* lizardite Mg3Si2O5(OH)4 (P6_3cm, No. 185): r2SCAN+rVV10 mean phonon frequency (Mg) 350 cm-1, mean phonon frequency (H) 1645 cm-1, mean phonon frequency (Si) 590 cm-1, mean phonon frequency (O) 492 cm-1
* cubic Ag3VTe4 (P-43m, No. 215): r2SCAN and r2SCAN+rVV10 (remark: signs depend on the cell's orientation) Pockels coefficient (r41) -0.36 pm/V